Simulation summary

Formula	Symmetry	Case	Theory	Remark	Surface formation energy [J m⁻²]
D022 niobium trialuminide (100) surface	I4/mmm	d_slab = 3.8 Å	PET-MAD-S 1.6 (machine-learned potential)	-	2.11
Rb2OsBr6	Fm-3m	(111) surface, 11.9 Å film	WC	doubtful: it includes the strain energy of another functional's geometry	0.11